PBE predicts that orthorhombic KYHf2O6 [Amm2] (at 15 GPa) has a hole effective mass (harmonic mean over directions) of 1.391 m_0.
PBEsol gives rock-salt AlN (at 6 GPa) a hole effective mass (harmonic mean over directions) of 0.583 m_0.
PBEsol+D3 gives CsCl-type CsBr [Pm-3m] (remark: doubtful) a hole effective mass (harmonic mean over directions) of 1.017 m_0.
MS2 predicts that orthorhombic HfGeO4 [Cmmm] has a hole effective mass (harmonic mean over directions) of 1.705 m_0.